Measurements on MnSb (P63/mmc) find a saturation moment per atom of 1.75 μB. When NiAs-type manganese antimonide [P6_3/mmc] is calculated with r2SCAN, the magnetic moment is 1.9 μB per atom.

We ran r2SCAN+U on FeGaF6 [R-3] and found that its magnetic moment is 0.0 μB per atom.

When NaMn3V4O12 [Im-3] is calculated with r2SCAN, the magnetic moment is 0.9 μB per atom.

When potassium sodium niobate (KNaNb2O6) [Imm2] is calculated with r2SCAN, the magnetic moment is 0.0 μB per atom.